Within DFT (PBEsol), a sulfur atom occupying an arsenic lattice site (S(As)) (site 1 of 6) in ordered In0.625Ga0.375As (Pmm2, no. 25) (1 in 16) (remark: doubtful) is found to have a substitution energy E_sub of -0.2 eV.

A copper atom occupying a nickel lattice site (Cu(Ni)) in Ni2GaO4 (I41/amd, no. 141) (1 in 8) was studied in AM05 (remark: doubtful: it includes the strain energy of another functional's geometry), where its substitution energy E_sub equals 0.9 eV.

An antimony atom occupying a tungsten lattice site (Sb(W)) (next to 6 Se) in W3MoSe3Te5 (P3m1, no. 156) (1 in 9) was studied in rVV10, where its substitution energy E_sub equals 2.4 eV.

C substituting for N (next to 1 Hf and 5 Ti) in HfTi3N4 (I4/mmm) (1 in 16) was studied in OFR2 (remark: doubtful: it includes the strain energy of another functional's geometry), where its substitution energy E_sub equals 1.6 eV.

Within r2SCAN meta-GGA, an iron atom occupying a silicon lattice site (Fe(Si)) (site 2 of 3) in HP2-SiS2 (P21/c, no. 14) (1 in 12) (remark: doubtful: it includes the strain energy of another functional's geometry) is found to have a substitution energy E_sub of 2.4 eV.

Within HSE06 hybrid DFT, a copper atom occupying a zinc lattice site (Cu(Zn)) in SrLa3Zn2 (P4/mmm, no. 123) (1 in 8) (remark: doubtful: it includes the strain energy of another functional's geometry) is found to have a substitution energy E_sub of 0.3 eV.

A platinum atom occupying a cobalt lattice site (Pt(Co)) in CaRuCoSi2 (I-4m2, no. 119) (1 in 5) was studied in r2SCAN+rVV10, where its substitution energy E_sub equals -1.6 eV.

Within MACE-MPA-0 (machine-learned potential), a sulfur atom occupying an oxygen lattice site (S(O)) (site 1 of 3) in Ba2Hf3O8 (C2/m, no. 12) (1 in 16) is found to have a substitution energy E_sub of 3.1 eV.

A gallium atom occupying a zinc lattice site (Ga(Zn)) in Ni9ZnSb2 (P4/mmm, no. 123) (1 in 4) was studied in r2SCAN meta-GGA, where its substitution energy E_sub equals -0.6 eV.

Within DFT (PBEsol), a copper atom occupying a magnesium lattice site (Cu(Mg)) (10-fold site) in BaMg9Al3 (C2/m, no. 12) (1 in 36) (remark: doubtful) is found to have a substitution energy E_sub of -0.1 eV.

Within rev-vdW-DF2, an iodine atom occupying a tellurium lattice site (I(Te)) (site 2 of 7) in Ge2Sb4SeTe7 (Pm, no. 6) (1 in 14) is found to have a substitution energy E_sub of 0.0 eV.

Within PET-OMat-S (machine-learned potential), an aluminum atom occupying a cobalt lattice site (Al(Co)) (next to 8 Co and 4 Ti) in Ti2RhCo5 (I4/mmm, no. 139) (1 in 20) is found to have a substitution energy E_sub of -0.8 eV.

Within HSE06 hybrid DFT, a hafnium atom occupying a scandium lattice site (Hf(Sc)) in Sc6Si2C (Fm-3m, no. 225) (1 in 24) is found to have a substitution energy E_sub of 0.4 eV.

Within SevenNet-0 (machine-learned potential), a europium atom occupying a lanthanum lattice site (Eu(La)) (site 1 of 2) in C-type La2O3 (1 in 16) is found to have a substitution energy E_sub of 1.8 eV.

Within DFT (PBEsol), a bismuth atom occupying a tellurium lattice site (Bi(Te)) (next to 1 Al) in LaAlTe2 (Pm, no. 6) (1 in 12) is found to have a substitution energy E_sub of 1.7 eV.

Within MACE-MPA-0 (machine-learned potential), a gallium atom occupying an aluminum lattice site (Ga(Al)) in MgLaPt4Al2 (R-3m, no. 166) (1 in 8) is found to have a substitution energy E_sub of 0.6 eV.

Within HSE06 hybrid DFT, a strontium atom occupying an yttrium lattice site (Sr(Y)) (site 1 of 2) in Y3Sc4N7 (R-3m, no. 166) (1 in 9) (remark: doubtful: it includes the strain energy of another functional's geometry) is found to have a substitution energy E_sub of 4.7 eV.

A sulfur atom occupying a selenium lattice site (S(Se)) (site 3 of 4) in AsSe2 (C2/m, no. 12) (1 in 24) was studied in r2SCAN+D3(BJ)-ATM, where its substitution energy E_sub equals 0.0 eV.

A zinc atom occupying a cadmium lattice site (Zn(Cd)) in Cd2MnSbO6 (C2/m, no. 12) (1 in 8) was studied in DFT (PBEsol) (remark: not the ground state), where its substitution energy E_sub equals -0.3 eV.

Within MACE-MPA-0 (machine-learned potential), a silicon atom occupying a gallium lattice site (Si(Ga)) (site 1 of 5) in Ga5Al3P3As5 (P3m1, no. 156) (1 in 15) is found to have a substitution energy E_sub of 0.8 eV.

A scandium atom occupying a titanium lattice site (Sc(Ti)) in a sheet of HfZrTi2S8 (1 in 6) was studied in optB88-vdW (remark: doubtful: it includes the strain energy of another functional's geometry), where its substitution energy E_sub equals -0.6 eV.

A silver atom occupying a cadmium lattice site (Ag(Cd)) (site 1 of 2) in ordered Mg0.5Cd0.5Te (P1, no. 1) (1 in 8) was studied in r2SCAN+D3(BJ) (remark: doubtful: it includes the strain energy of another functional's geometry), where its substitution energy E_sub equals 1.8 eV.

Within r2SCAN+SOC, a niobium atom occupying a tungsten lattice site (Nb(W)) in TaWGeSi3 (P4mm, no. 99) (1 in 4) is found to have a substitution energy E_sub of -0.8 eV.

Within r2SCAN meta-GGA, Pb substituting for Cu in CuCrO2 (Cmcm) (1 in 8) (remark: doubtful: it includes the strain energy of another functional's geometry) is found to have a substitution energy E_sub of 1.5 eV.